Computed values

Compound & Case & Theory & Remark & Result \\
\hline
OH-terminated α-quartz SiO$_2$(0001) (9.7 geminal silanols/nm²) & etch step (*O)SiF3 + H2O(g) → *OH + SiF3(OH)(g) (H2O breaking the last Si-O back bond; once the site has reacted with 1 HF), cell area 1.44 nm² & RPBE//r2SCAN+rVV10 & r2SCAN+rVV10 missed its lab check on barriers & activation barrier (from the adsorbed state) 1.25 eV; transition-state energy (relative to the separated reactants) 1.56 eV; reverse barrier (from the adsorbed products) 2.06 eV; overall barrier (largest rise from any state to a later one, desorption included) 1.56 eV \\
H-terminated Si(111) with one H per top-layer Si atom & etch step (*Si)3SiH + HBr(g) → (*Si)2SiHBr + *SiH (HBr breaking the Si-Si back bond), cell area 1.15 nm² & RPBE//r2SCAN+rVV10 & r2SCAN+rVV10 missed its lab check on barriers & activation barrier (from the adsorbed state) 1.83 eV; transition-state energy (relative to the separated reactants) 1.88 eV; reverse barrier 1.33 eV; overall barrier (largest rise from any state to a later one) 1.88 eV \\